DFT results

## a-SiO2 slab with a surface OH concentration of 4.1 per nm², reaction O-H* + O-Ti(C5H5)(NMe2)2* → (O)2Ti(C5H5)(NMe2)* + HNMe2 (later ligand exchange; following O-H* + TiCp(NMe2)3 → O-Ti(C5H5)(NMe2)2* + HNMe2; the grafted Ti is bonded to one O of the surface), calculated in a cell of 1.45 square nanometers
r²SCAN+rVV10 results
remark: one patch of a glass that a learned potential made
computed pre-reaction bandgap of the thin slab with surface states included: 2.97 eV
computed thin-slab band gap including surface states after the reaction and removal of any gaseous product: 3.34 eV

## a-Si3N4 with coverages of 4.3 nm⁻² for F and 4.3 nm⁻² for NH, etch step (*N)2SiF2 + H(g) → (*N)SiF2• + *NH (H• breaking the Si-N back bond, from the N side; once the site has reacted with 1 HF), reactant geometry around one Si of the site: r(Si-F) = 1.58, 1.58 Å, r(Si-N) = 1.72, 1.74 Å, the 1.74 Å bond dissociates, in-plane cell area 1.16 nm²
HSE06-D3(BJ)//r²SCAN+rVV10 results
remark: its edge-sharing tetrahedra may be unusually reactive; one patch of a glass that a learned potential made; one site of one small amorphous model; the surface is metastable, as it has a lower form
computed post-reaction thin-slab bandgap (products adsorbed, surface states included): 3.25 eV